DFT results

Compound  Symmetry  Case  Theory  Result
CsCoO2 (cesium cobalt oxide)  C2/c, #15  -  r2SCAN+U  density 4.81 g/cm³; energy above competing phases -24 meV/atom
WS4 (tungsten sulfide)  Cm, #8  non-spin-polarized  r2SCAN+rVV10  calculated least direct gap 1.49 eV